DFT results

r2SCAN on r2SCAN+rVV10 geometries predicts that a C atom (in C4H10AlO; bonded to H, O and 2 C) of reacted AlMe2(OiPr) (split into C4H10AlO (on Hf and O) and CH3 (on Hf)) on bare monoclinic HfO2(001) (coverage 0.95 per nm²) (remark: the surface is metastable, as it has a lower form; other products may be lower) has a Bader charge on C in the ground state of 0.49 e, a net Bader charge of the core-ionized carbon atom, core-hole charge included of -0.62 e and a screening electrons gained by the adsorbate with the core hole (Bader count, which overstates charge transfer) of 0.14.
r2SCAN on r2SCAN+rVV10 geometries predicts that a C atom (in C4H9O; bonded to O and 3 C) of reacted Hf(OtBu)4 (split into C12H27HfO3 (on O) and C4H9O (on Mo)) on (110) surface of molybdenum with a 2×1 superstructure of oxygen in threefold hollows at half-monolayer coverage (coverage 0.55 × 10¹⁴ cm⁻²) (remark: other products may be lower) has a Bader charge on C in the ground state of 0.49 e, a net Bader charge of the core-ionized carbon atom, core-hole charge included of -0.59 e and a screening electrons gained by the adsorbate with the core hole (Bader count, which overstates charge transfer) of 0.44.
DFT (r2SCAN) predicts that the C–C complex (C_N–C_N) in sinoite (disilicon dinitride oxide) (charge +2, atom: C with 1 C at 1.42 Å and 2 Si at 1.75 to 1.86 Å, part of the defect) has a ground-state Bader charge of C of -1.25 e.
r2SCAN on r2SCAN+rVV10 geometries gives a C atom (in C2H5S; bonded to 2 H, C and S) of reacted EtSH (split into C2H5S (on La) and H (on O)) on clean hexagonal La2O3(0001) (coverage 0.83 × 10¹⁴ cm⁻²) (remark: other products may be lower; a little less sure, as it converged slowly) a net Bader charge of the core-ionized carbon atom, core-hole charge included of -1.06 e and a screening electrons gained by the adsorbate with the core hole (Bader count, which overstates charge transfer) of 0.21.
r2SCAN on r2SCAN+rVV10 geometries predicts that a C atom (bonded to H and 2 C; one of 4 alike) of intact adsorbed HfCp(NMe2)3 on (0001) face of wurtzite-structure ZnO after hydroxylation, carrying 5.6 OH bridges per nm² (coverage 0.92 × 10¹⁴ cm⁻²) (remark: the slab has an unscreened polarization field; partly dissociated, with a bond stretched by over 18%; a bond of the surface opens) has a Bader charge on C in the ground state of -0.11 e, a net Bader charge of the core-ionized carbon atom, core-hole charge included of -1.23 e, a screening electrons gained by the adsorbate with the core hole (Bader count, which overstates charge transfer) of 0.15 and a highest minus lowest initial-state C 1s core-level shift (CLS) among like atoms of 0.22 eV.
r2SCAN on r2SCAN+rVV10 geometries gives a C atom (bonded to 2 F and C) of intact adsorbed hexafluorobutadiene on clean β-Si3N4(0001) slab (coverage 0.67 × 10¹⁴ cm⁻²) (remark: the surface is metastable, as it has a lower form; at best metastable, as a reacted form is lower; less sure, as electrons probably drifted into a level that the hole pulls down) a net Bader charge of the core-ionized carbon atom, core-hole charge included of 0.32 e and a screening electrons gained by the adsorbate with the core hole (Bader count, which overstates charge transfer) of 0.32.
r2SCAN on r2SCAN+rVV10 geometries predicts that a C atom (bonded to N and 3 C) of intact adsorbed tBuNH2 on pristine rhodium (111) substrate (coverage 1.01 × 10¹⁴ cm⁻²) (remark: the hole is probably overscreened in this small cell) has a net Bader charge of the core-ionized carbon atom, core-hole charge included of -0.73 e and a screening electrons gained by the adsorbate with the core hole (Bader count, which overstates charge transfer) of 0.40.
r2SCAN on r2SCAN+rVV10 geometries predicts that a C atom (in C11H18OTi; bonded to 3 H and C; one of 5 alike) of the adsorbed product of the step O-H* + O-Ti(C5Me5)(OMe)2* → (O)2Ti(C5Me5)(OMe)* + MeOH (earlier: Ti(C5Me5)(OMe)3 binds at O-H and loses OMe as MeOH) on (001)-oriented anatase TiO2 after surface hydroxylation (4.7 × 10¹⁴ terminal OH groups/cm²) (coverage 0.78 × 10¹⁴ cm⁻²) (remark: the real surface's full reconstruction is left out; the product may have lower forms) has a Bader charge on C in the ground state of 0.00 e, a net Bader charge of the core-ionized carbon atom, core-hole charge included of -1.14 e, a screening electrons gained by the adsorbate with the core hole (Bader count, which overstates charge transfer) of 0.12 and a highest minus lowest initial-state C 1s core-level shift (CLS) among like atoms of 0.55 eV.
r2SCAN on r2SCAN+rVV10 geometries gives a C atom (in C2H6ClSi; bonded to 3 H and Si; one of 2 alike) of reacted SiMe3Cl (split into C2H6ClSi (on C and Si) and CH3 (on Si)) on adsorbate-free 4H-SiC(11-20) surface (coverage 0.93 × 10¹⁴ cm⁻²) (remark: other products may be lower) a Bader charge on C in the ground state of -0.78 e, a net Bader charge of the core-ionized carbon atom, core-hole charge included of -1.44 e, a screening electrons gained by the adsorbate with the core hole (Bader count, which overstates charge transfer) of 0.21 and a highest minus lowest initial-state C 1s core-level shift (CLS) among like atoms of 0.05 eV.
r2SCAN on r2SCAN+rVV10 geometries gives a C atom (in C12H30N4W; bonded to 3 H and C; one of 6 alike) of reacted W(NtBu)2(NMe2)2 (split into C10H24N3W (on N and Ta) and C2H6N (on Ta)) on structurally distorted (100)-oriented cubic TaN with a bare surface (coverage 0.65 × 10¹⁴ cm⁻²) (remark: the thin slab distorts; the surface is metastable, as it has a lower form; other products may be lower; the hole is probably overscreened in this small cell) a net Bader charge of the core-ionized carbon atom, core-hole charge included of -1.13 e and a screening electrons gained by the adsorbate with the core hole (Bader count, which overstates charge transfer) of 0.51.
r2SCAN on r2SCAN+rVV10 geometries gives a C atom (in C2H6N; bonded to 3 H and N; one of 2 alike) of the adsorbed product of the step Sn(NMe2)4 → Sn(NMe2)3* + NMe2* on bare TiN(100) (coverage 0.86 per nm²) (remark: the product may have lower forms; the hole is probably overscreened in this small cell) a net Bader charge of the core-ionized carbon atom, core-hole charge included of -0.76 e and a screening electrons gained by the adsorbate with the core hole (Bader count, which overstates charge transfer) of 0.54.
r2SCAN on r2SCAN+rVV10 geometries predicts that a C atom (in C5H5F3O2; bonded to H and 2 C) of reacted trifluoroacetylacetone (enol) (turned into C6H8F3O2 (with CH3 from the slab, on Si)) on (101) face of alpha-cristobalite SiO2 with 2.4 O-bound trimethylsilyl groups and 2.4 OH groups per square nanometre (coverage 0.61 × 10¹⁴ cm⁻²) (remark: one of several forms of this termination; other products may be lower) has a Bader charge on C in the ground state of -0.08 e, a net Bader charge of the core-ionized carbon atom, core-hole charge included of -1.22 e and a screening electrons gained by the adsorbate with the core hole (Bader count, which overstates charge transfer) of 0.19.